Calculated properties

Within GGA-PBEsol, NiS (Fm-3m, No. 225) is found to have a density of electronic states g(E) within roughly 0.4 eV on either side of the Fermi level of 0.689 states/eV per atom and a maximum phonon frequency at Γ (simulation cell) of 300.1 cm^-1.